* Sc2AsTe (R3m): DFT (r2SCAN) Sc 3d orbital occupancy per atom 1.9, barycentre of the filled part of the Sc 3d band referenced to the Fermi energy -2.61 eV, As 4s orbital occupancy per atom 1.6, barycentre of the filled part of the As 4s band referenced to the Fermi energy -11.35 eV, As 4p orbital occupancy per atom 4.1, barycentre of the filled part of the As 4p band referenced to the Fermi energy -3.30 eV
* orthorhombic Na3BaSr2Sb2As (#38): r2SCAN+rVV10 V/N 31 Å3/atom
* orthorhombic LaMg4Ir (#51): DFT (r2SCAN) N(E_F) with SOC 0.51 per eV per atom, atomisation energy per atom including spin-orbit effects 3.18 eV per atom
* monoclinic K3Pr(PO4)2 (#11): DFT (r2SCAN) (remark: 4f levels left out) computed energy gap 5.5 eV
* cubic Ru2AlGe (#225): DFT (r2SCAN) real dielectric function ε_1(633 nm) 7.0, imaginary part of the relative permittivity at 633 nm 5.7
* orthorhombic RbMgPO4 (#33): r2SCAN shifted to the HSE06 gap refractive index for 589 nm light polarised parallel to the a-axis 1.53, refractive index n along [010] at λ = 589 nm 1.52, refractive index at 589 nm for light polarized along c 1.52
* monoclinic NH4Zn(NH3)PO4 (#14): hybrid DFT (HSE06) computed E_g (direct) 6.18 eV, computed band gap including spin-orbit coupling 6.18 eV
* δ-GeS2: r2SCAN+rVV10 closest Ge–S contact distance 2.22 Å